polar o-ZrO2 with 6.25% of the cations replaced by Er and 1.56% of the O sites left vacant as compensation, (001) film, 0% biaxial strain, Zr30Er2O63 SQS cell, single domain, axis 1 = long axis, axis 3 ∥ P (fluorite reference) by GGA-PBEsol (remark: not checked against measurements) → effective d33 of a film clamped by its substrate, along the film normal -3.83 pm/V
gas-phase reaction GaCl3(NH3) → GaCl3 + NH3 by a collision-limit estimate on CCSD(T)//PBE0-D3(BJ) (remark: not checked against measurements) → log10 of an upper bound on the high-pressure rate constant in s⁻¹ at 200 °C 3.1, log10 of an upper bound on the high-pressure rate constant in s⁻¹ at 300 °C 5.5, log10 of an upper bound on the high-pressure rate constant in s⁻¹ at 400 °C 7.2
Cu2O in Pn-3m, substitutional C impurity at the Cu site by r²SCAN with HSE06 band edges (remark: a further charge may be stable) → maximum stable charge state 1 e, lower end of the stable charge-state range 0.00 e
alpha-Al2O3 in R-3c, substitutional Fe impurity at the Al site, charge +1, spin 1, about C1 symmetry, nucleus: O with 1 Fe at 1.87 Å and 3 Al at 1.88 to 2.03 Å, 1.87 Å from the atom with the most spin, the higher in isotropic coupling's size of 2 such by HSE → ¹⁷O principal hyperfine coupling constant (smallest in magnitude) 0.25 MHz, ¹⁷O principal hyperfine coupling constant (middle by magnitude) 8.16 MHz, oxygen-17 hyperfine interaction tensor eigenvalue farthest from zero -12.0 MHz, A_iso^core(¹⁷O) -0.20 MHz